DFT results

1. corundum (aluminum oxide), (F_O + Ge_Al) complex, charge -1, spin 1/2, about C1 symmetry, nucleus: F with 3 Al at 1.80 to 2.02 Å, part of the defect, 2.24 Å from the atom with the most spin: HSE06 (remark: this charge is never the stable one) spin density integrated over the atom's Voronoi cell 0.018 electrons, s-orbital spin population in the atom's PAW sphere -0.001 electrons, l = 1 component of the spin population in the atom's PAW sphere 0.003 electrons
2. (101) face of alpha-cristobalite SiO2 carrying 4.9 hydroxyls per square nanometre as single silanols, Sn atom (bonded to 2 Cl, and to O of the surface) of intact adsorbed SnCl2, adsorption density 0.61 nm⁻²: PBEsol ΔSCF on r²SCAN+rVV10 geometries (remark: not checked against measurements) shift in Sn 3d5/2 core ionisation energy relative to tin attached to 2 Cl in SnCl2 gas -1.06 eV